First-principles data

Compound	Symmetry	Case	Functional	Remark	Result
LaY3TeSe3At4	Cm	-	r2SCAN+D3(BJ)	-	density 5.961 g/cm³; mean distance to the nearest neighbour 3.005 Å; mean distance from La to its 4 nearest neighbours 2.972 Å; mean distance from Y to its 4 nearest neighbours 2.909 Å
CrFeCoSi	F-43m	-	LDA	-	density of states within about 0.2 eV of the Fermi level 0.813 states/eV per atom; mean Fermi velocity 1.492 10⁵ m/s; spin polarisation near the Fermi level 87.58 %; largest spin moment on one atom 1.465 μB
CuInSb	P3m1, trigonal	-	HSE06	doubtful: it includes the strain energy of another functional's geometry	formation energy 0.07 eV per atom
WPtAu	I4mm, tetragonal	-	RPA@r2SCAN	-	formation energy 0.01 eV per atom
RbTlS₅	Cm, monoclinic	-	PBEsol	-	theoretical smallest direct gap 1.504 eV
RbO₃Cl	P2₁/m, monoclinic	-	HSE06	-	theoretical smallest direct gap 7.511 eV
CaMg₂CdO₄	Cmmm, orthorhombic	under biaxial strain of -1.5% in the (001) plane	r2SCAN	-	static dielectric constant 28.8
YGaAlAs₃	C222₁, orthorhombic	-	PBEsol	-	volume 25.9 Å³ per atom